crystal	case	functional	remark	result
Si–Si bond breaking by HF attack on Si(OH)3-SiH3 in water (cluster model for Si)	1 further explicit water, etchant at 1 mol/L, an alternative to the lowest path found, associative path	LC-ωPBE-D3(BJ)/SMD//B3LYP-D4	this method missed its lab check	maximum Gibbs energy rise from the reactants or any minimum to a later transition state at 25 °C 120.9 kJ/mol
aqueous cleavage of the Si-O bond of Si(OH)3-OAs(OH)2 (a cluster model of arsenic-doped oxide) by water	associative route in pure H₂O, 3 explicit waters in addition to the reactants	ωB97M-V/SMD//B3LYP-D4	this method missed its lab check	maximum Gibbs energy rise from the reactants or any minimum to a later transition state at 25 °C 80.5 kJ/mol; log₁₀(k_TST/s⁻¹) per bond (pure H₂O, 25 °C) -1.3
the aqueous cleavage of the Ge-H bond of GeH2(SiH3)-H (a cluster model of SiGe) by water	3 further explicit waters, in pure water, direct path with no adduct	ωB97M-V/SMD//B3LYP-D4	this method missed its lab check; ωB97M-V's barriers for Ge and SiGe are far above those from measured etch rates	maximum Gibbs energy rise from the reactants or any minimum to a later transition state at 25 °C 188.9 kJ/mol; log₁₀(k_TST/s⁻¹) per bond (pure H₂O, 25 °C) -20.3
HF2⁻-induced Si–C bond scission in SiF3–CH3 (low-k OSG cluster model) in aqueous solution	1 further explicit water, etchant at 1 mol/L, associative path	ωB97M-V/SMD//B3LYP-D4	this method missed its lab check; B3LYP-D4 and ωB97M-V disagree, so the saddle may be misplaced; with so few waters the separated reactants lie too high, so the etchant seems too reactive	maximum Gibbs energy rise from the reactants or any minimum to a later transition state at 25 °C 120.5 kJ/mol; log₁₀(k_TST/s⁻¹) per bond (25 °C, [etchant] = 1 M) -8.3; Eyring log(k2/M⁻¹ s⁻¹) per bond at 25 °C and infinite dilution -8.3
water-induced Sn–O bond scission in aqueous Sn(OH)3-OSn(OH)3 (a molecular model of SnO2)	hydrolytic cleavage in neat water with 4 additional explicit waters	ωB97M-V/SMD//B3LYP-D4	this method missed its lab check; the metal has fewer neighbors than in many solids, so may react far more easily than its film; the metal may hold too few waters; ωB97M-V's barriers on metals are below measured ones; forms with a further bridge, which can be much lower, were left out	maximum Gibbs energy rise from the reactants or any minimum to a later transition state at 25 °C 43.9 kJ/mol; log₁₀(k_TST/s⁻¹) per bond (pure H₂O, 25 °C) 5.1
aqueous-phase oxidation by H2O2 of the Si-H bond in silicon modeled as a Si(SiH3)(OH)2-H cluster	3 extra explicit H2O, [etchant] = 1 M, multistep oxidation, not the lowest path found	PBE0-D3(BJ)/SMD//B3LYP-D4	this method missed its lab check	maximum Gibbs energy rise from the reactants or any minimum to a later transition state at 25 °C 99.3 kJ/mol
rupture of the Si–O bond of SiH2(SiH3)-OH, a molecular model of silicon, by HF in aqueous medium	microsolvated by 3 extra waters, 1 mol/L etchant, associative route	ωB97M-V/C-PCM//B3LYP-D4	this method missed its lab check	maximum Gibbs energy rise from the reactants or any minimum to a later transition state at 25 °C 65.3 kJ/mol; log₁₀(k_TST/s⁻¹) per bond (25 °C, [etchant] = 1 M) 1.4
Si-H oxidation in Si(SiH3)(SnH3)(OH)-H (SiGeSn model cluster) by CH3COOOH(aq)	stepwise oxidation mechanism, 3 additional explicit waters, etchant concentration 1 mol/L	PBE0-D3(BJ)/SMD//B3LYP-D4	this method missed its lab check	maximum Gibbs energy rise from the reactants or any minimum to a later transition state at 25 °C 92.4 kJ/mol; log₁₀(k_TST/s⁻¹) per bond (25 °C, [etchant] = 1 M) -3.4
Ti–O bond cleavage in Ti(OH)2F-OTi(OH)3 (a cluster model of TiO2) by HF2⁻ in aqueous solution	alternative path (not the lowest found) with the incoming ligand adding to the metal first, 3 extra explicit waters, 1 M etchant	LC-ωPBE-D3(BJ)/SMD//B3LYP-D4	this method missed its lab check; the metal has fewer neighbors than in many solids, so may react far more easily than its film; the metal may hold too few waters; ωB97M-V's barriers on metals are below measured ones; forms with a further bridge, which can be much lower, were left out	maximum Gibbs energy rise from the reactants or any minimum to a later transition state at 25 °C 55.5 kJ/mol
oxidative attack of H2O2 on the Ge–Ge bond of the SiGe model cluster GeH(SiH3)2-GeH3 in aqueous solution	single-step oxidation in 1 M etchant, 3 extra water molecules treated explicitly	ωB97M-V/C-PCM//B3LYP-D4	this method missed its lab check; B3LYP-D4 and ωB97M-V disagree, so the saddle may be misplaced; probably too high, as this functional overestimates saddles with a long O-O bond; ωB97M-V's barriers for Ge and SiGe are far above those from measured etch rates	maximum Gibbs energy rise from the reactants or any minimum to a later transition state at 25 °C 182.1 kJ/mol; log₁₀(k_TST/s⁻¹) per bond (25 °C, [etchant] = 1 M) -19.1
Si-N cleavage reaction in the SiN_x wet etch by aqueous HF (model cluster Si(NH2)3-N(SiH3)2)	microsolvated by 3 extra waters, 1 mol/L etchant, associative route	DLPNO-CCSD(T)/CBS//B3LYP-D4 plus ωB97M-V/SMD solvation	this method missed its lab check; probably overstates the barrier, as another protonated group would leave first; ωB97M-V's Si-N barriers are far below those from measured etch rates	Gibbs free energy barrier at 25 °C (largest rise from the reactants or any preceding minimum, including off-path minima) 78.7 kJ/mol; log₁₀(k_TST/s⁻¹) per bond (25 °C, [etchant] = 1 M) -1.0
aqueous cleavage of the Ga-N bond of [Ga(OH)3-NH2]⁻ (a cluster model of GaN in an alkali) by acid hydrolysis with H3O⁺	3 extra explicit H2O, [etchant] = 1 M, hydrolysis pathway	ωB97M-V/C-PCM//B3LYP-D4	this method missed its lab check; the metal has fewer neighbors than in many solids, so may react far more easily than its film; the metal may hold too few waters; ωB97M-V's barriers on metals are below measured ones	maximum Gibbs energy rise from the reactants or any minimum to a later transition state at 25 °C 34.3 kJ/mol; log₁₀(k_TST/s⁻¹) per bond (25 °C, [etchant] = 1 M) 6.8
Si–Si bond breaking by HCl attack on Si(OH)3-SiH3 in water (cluster model for Si)	explicit solvation by 3 extra waters, 1 molar etchant in preassociated form, associative channel, distinct from the lowest channel identified	DLPNO-CCSD(T)/CBS//B3LYP-D4 plus ωB97M-V/SMD solvation	this method missed its lab check	maximum Gibbs energy rise from the reactants or any minimum to a later transition state at 25 °C 132.5 kJ/mol
the aqueous oxidation of the Si-Si bond of Si(AsH2)(SiH3)(OH)-SiH3 (a cluster model of silicon with arsenic) by HO2⁻	3 further explicit waters, etchant at 1 mol/L, multistep oxidation	ωB97M-V/SMD//B3LYP-D4	this method missed its lab check	maximum Gibbs energy rise from the reactants or any minimum to a later transition state at 25 °C 30.9 kJ/mol; log₁₀(k_TST/s⁻¹) per bond (25 °C, [etchant] = 1 M) 7.4; Eyring log(k2/M⁻¹ s⁻¹) per bond at 25 °C and infinite dilution 9.5
aqueous oxidation of the Si-Si bond of Si(OSiH3)(SiH3)2-SiH3 (a cluster model of silicon under its native oxide) by peracetic acid	stepwise oxidation mechanism, 3 additional explicit waters, etchant concentration 1 mol/L	ωB97M-V/C-PCM//B3LYP-D4	this method missed its lab check	maximum Gibbs energy rise from the reactants or any minimum to a later transition state at 25 °C 115.3 kJ/mol; log₁₀(k_TST/s⁻¹) per bond (25 °C, [etchant] = 1 M) -7.4
the aqueous cleavage of the Si-O bond of Si(OH)F2-OSiH3 (a cluster model of SiO2) by water (helped by HF)	3 further explicit waters, etchant at 1 mol/L, associative path	LC-ωPBE-D3(BJ)/SMD//B3LYP-D4	this method missed its lab check	maximum Gibbs energy rise from the reactants or any minimum to a later transition state at 25 °C 55.0 kJ/mol; log₁₀(k_TST/s⁻¹) per bond (25 °C, [etchant] = 1 M) 3.2
breaking of the Si-O bond of Si(OH)2F-OH with H3PO4 as the aqueous etchant	microsolvated by 3 extra waters, 1 mol/L etchant, associative route	LC-ωPBE-D3(BJ)/SMD//B3LYP-D4	this method missed its lab check	maximum Gibbs energy rise from the reactants or any minimum to a later transition state at 25 °C 46.6 kJ/mol; log₁₀(k_TST/s⁻¹) per bond (25 °C, [etchant] = 1 M) 4.6
the aqueous cleavage of the Si-Si bond of Si(SiH3)(OH)2-SiH3 (a cluster model of silicon) by HF2⁻ with NH4⁺	3 further explicit waters, etchant at 1 mol/L, its parts already together, associative path	ωB97M-V/SMD//B3LYP-D4	this method missed its lab check	maximum Gibbs energy rise from the reactants or any minimum to a later transition state at 25 °C 53.9 kJ/mol; decadic logarithm of the Eyring–Polanyi rate per bond in s⁻¹ at 25 °C with the pre-formed etchant complex at 1 mol dm⁻³ 3.4
the aqueous cleavage of the B-N bond of B(OH)2-NHSiH3 (a cluster model of SiBN) by HF with H3O⁺	3 further explicit waters, etchant at 1 mol/L, its parts already together, associative path	PBE0-D3(BJ)/SMD//B3LYP-D4	this method missed its lab check	maximum Gibbs energy rise from the reactants or any minimum to a later transition state at 25 °C 41.0 kJ/mol; decadic logarithm of the Eyring–Polanyi rate per bond in s⁻¹ at 25 °C with the pre-formed etchant complex at 1 mol dm⁻³ 5.6
the aqueous cleavage of the Si-O bond of Si(NHSiH3)(OSiH3)(OH)-OSiH3 (a cluster model of silicon oxynitride) by water (helped by H3PO4)	3 further explicit waters, etchant at 1 mol/L, an alternative to the lowest path found, associative path	ωB97M-V/SMD//B3LYP-D4	this method missed its lab check	maximum Gibbs energy rise from the reactants or any minimum to a later transition state at 25 °C 87.4 kJ/mol
Ge-O hydrolysis step in acidic wet etching of GeO2 (modeled by the Ge(OH)F2-OGe(OH)3 cluster) with aqueous H3O⁺	microsolvated by 3 extra waters, 1 mol/L etchant, associative route	PBE0-D3(BJ)/SMD//B3LYP-D4	this method missed its lab check; probably too high, as the hydronium must stay beside the bond	maximum Gibbs energy rise from the reactants or any minimum to a later transition state at 25 °C 57.7 kJ/mol; log₁₀(k_TST/s⁻¹) per bond (25 °C, [etchant] = 1 M) 2.7
aqueous cleavage of the Si-O bond of Si(CH3)2-O in the ring Si(CH3)2O(SiH2O)2 (a cluster model of a low-k organosilicate) by HF	microsolvated by 3 extra waters, 1 mol/L etchant, associative route	r²SCAN-D4/SMD//B3LYP-D4	this method missed its lab check	maximum Gibbs energy rise from the reactants or any minimum to a later transition state at 25 °C 84.4 kJ/mol; log₁₀(k_TST/s⁻¹) per bond (25 °C, [etchant] = 1 M) -2.0
the aqueous cleavage of the Ge-Ge bond of Ge(OH)3-GeH3 (a cluster model of germanium) by HF	3 further explicit waters, etchant at 1 mol/L, an alternative to the lowest path found, associative path	ωB97M-V/SMD//B3LYP-D4	this method missed its lab check; ωB97M-V's barriers for Ge and SiGe are far above those from measured etch rates	maximum Gibbs energy rise from the reactants or any minimum to a later transition state at 25 °C 162.3 kJ/mol
H2SO4-assisted hydrolysis of the Si–O bond in Si(CH3)(OH)2-OSiH3 (a low-k organosilicate cluster model) in aqueous solution	explicit solvation by 3 extra waters, 1 molar etchant in preassociated form, associative channel, distinct from the lowest channel identified	LC-ωPBE-D3(BJ)/SMD//B3LYP-D4	this method missed its lab check	maximum Gibbs energy rise from the reactants or any minimum to a later transition state at 25 °C 85.3 kJ/mol
F⁻ attack on Si(OH)3–OB(OH)2 with Si–O bond rupture in water (molecular model of borosilicate glass)	microsolvated by 3 extra waters, 1 mol/L etchant, associative route	PBE0-D3(BJ)/SMD//B3LYP-D4	this method missed its lab check	maximum Gibbs energy rise from the reactants or any minimum to a later transition state at 25 °C 47.4 kJ/mol; log₁₀(k_TST/s⁻¹) per bond (25 °C, [etchant] = 1 M) 4.5
wet-etch reaction in which aqueous F⁻ breaks the Ge-H bond of a Ge(SiH3)(OH)2-H cluster modeling SiGe	microsolvated by 3 extra waters, 1 mol/L etchant, associative route	LC-ωPBE-D3(BJ)/SMD//B3LYP-D4	this method missed its lab check; ωB97M-V's barriers for Ge and SiGe are far above those from measured etch rates	maximum Gibbs energy rise from the reactants or any minimum to a later transition state at 25 °C 143.9 kJ/mol; log₁₀(k_TST/s⁻¹) per bond (25 °C, [etchant] = 1 M) -12.4
the aqueous cleavage of the Ge-N bond of Ge(OH)3-NHGeH3 (a cluster model of germanium oxynitride) by HF2⁻	3 further explicit waters, etchant at 1 mol/L, associative path	PBE0-D3(BJ)/SMD//B3LYP-D4	this method missed its lab check	maximum Gibbs energy rise from the reactants or any minimum to a later transition state at 25 °C 38.9 kJ/mol; log₁₀(k_TST/s⁻¹) per bond (25 °C, [etchant] = 1 M) 6.0
breaking of the silicon-silicon bond in SiH2(OH)-SiH2OH (a molecular model of silicon) by liquid water	neat H₂O, 3 added explicit H₂O, associative route other than the lowest-lying one located	DLPNO-CCSD(T)/CBS//B3LYP-D4 plus ωB97M-V/SMD solvation	this method missed its lab check	maximum Gibbs energy rise from the reactants or any minimum to a later transition state at 25 °C 126.2 kJ/mol
the aqueous cleavage of the Ga-O bond of Ga(OH)2(H2O)-OZn(OH)(H2O)2 (a cluster model of an oxide of In, Ga, Zn or Sn, such as IGZO or ITO) by HF with H3O⁺	3 further explicit waters, etchant at 1 mol/L, its parts already together, a path on which the metal first binds the new group	ωB97M-V/C-PCM//B3LYP-D4	this method missed its lab check; the metal has fewer neighbors than in many solids, so may react far more easily than its film; the metal may hold too few waters; ωB97M-V's barriers on metals are below measured ones; forms with a further bridge, which can be much lower, were left out	maximum Gibbs energy rise from the reactants or any minimum to a later transition state at 25 °C 69.9 kJ/mol; decadic logarithm of the Eyring–Polanyi rate per bond in s⁻¹ at 25 °C with the pre-formed etchant complex at 1 mol dm⁻³ 0.6
the aqueous cleavage of the Si-N bond of Si(NH2)2F-NHSiH3 (a cluster model of silicon nitride) by H2F3⁻	3 further explicit waters, etchant at 1 mol/L, associative path	r²SCAN-D4/SMD//B3LYP-D4	this method missed its lab check; probably overstates the barrier, as another protonated group would leave first; ωB97M-V's Si-N barriers are far below those from measured etch rates	maximum Gibbs energy rise from the reactants or any minimum to a later transition state at 25 °C 42.3 kJ/mol; log₁₀(k_TST/s⁻¹) per bond (25 °C, [etchant] = 1 M) 5.4
aqueous Si(OH)3-CH2SiH3 + H2O reaction (Si–C cleavage, cluster model of SiC or SiCO)	2 further explicit waters, in pure water, a second alternative to the lowest path found, dissociative path	r²SCAN-D4/SMD//B3LYP-D4	this method missed its lab check	maximum Gibbs energy rise from the reactants or any minimum to a later transition state at 25 °C 182.8 kJ/mol
aqueous oxidation of the Si-Si bond of SiH(GeH3)2-SiH3 (a cluster model of SiGe) by HO2⁻	3 extra explicit H2O, [etchant] = 1 M, multistep oxidation, not the lowest path found	ωB97M-V/SMD//B3LYP-D4	this method missed its lab check	maximum Gibbs energy rise from the reactants or any minimum to a later transition state at 25 °C 59.2 kJ/mol